DFT results

Q: What does r2SCAN+D3(BJ) give for ZrSn3SSe7 (P3m1)?
A: The effective mass of electrons is 0.50 m0.

Task: estimate the rVV10 result for C4H7BrINS2 (Cc) (-1.5% uniaxial strain along [100]).
Answer: effective mass of electrons 7.19 m0

Q: What does HSE06+D3(BJ) give for C10H8Br2Cl2N2Pt (P-1) (at 2 GPa)?
A: The computed lowest direct band-gap energy E_dir is 3.122 eV.

Task: estimate the GGA-PBEsol result for CuAg7 (Fm-3m).
Answer: lowest zone-center optical phonon frequency (negative if imaginary) 59.66 1/cm

Task: estimate the MS1 result for Rb3BiAs6Se12 (P-3).
Answer: effective mass of electrons 0.39 m0

Task: estimate the mBJ result for Cd4MnS4Se (I-4) (spins ferromagnetic).
Answer: magnetization M 0.50 μB/atom

Q: What does r2SCAN-L give for Cu3P (Pm-3m)?
A: The computed lowest direct band-gap energy E_dir is 0.658 eV.

Q: What does TPSS give for Sc3Ga2Al3P8 (Cmm2) (+1.6% biaxial strain in the (001) plane)?
A: The computed lowest direct band-gap energy E_dir is 1.056 eV.

Task: estimate the rev-vdW-DF2 result for BiTeF (P3m1).
Answer: volume 25.0 A^3/atom

Task: estimate the GGA-PBEsol result for Ba2SrI6 (P-62m) (-0.8% uniaxial strain along [11-20]).
Answer: strain energy E_s 0.237 meV/atom and σ_uniaxial (tensile > 0) -0.233 GPa

Q: What does PET-OMat-S (machine-learned potential) give for Mn2C (P63/mmc)?
A: The formation energy is -0.08 eV atom⁻¹.

Q: What does vdW-DF-C09 give for TaV3O8 (R-3)?
A: The magnetization M is 0.33 μB/atom.